Simulation summary

rev-vdW-DF2 run on Rh(100) with adsorbed PH3 finished: zero-point energy change on adsorption = 0.09 eV, net Bader charge on the adsorbate = 0.25 e, work function change on adsorption (one adsorbate per 1.16 nm²) = -0.56 eV, highest harmonic wavenumber of the adsorbate = 2336 cm-1
rev-vdW-DF2 run on RuH2(PF3)4* on Al/Ru-terminated RuAl(110) (remark: a pose with a barely broken bond is lower; some starts fell apart, so it may be short-lived) finished: zero-point energy change on adsorption = -0.08 eV, net Bader charge on the adsorbate = -0.46 e, work function change on adsorption (one adsorbate per 1.77 nm²) = 0.07 eV, highest harmonic wavenumber of the adsorbate = 1197 cm-1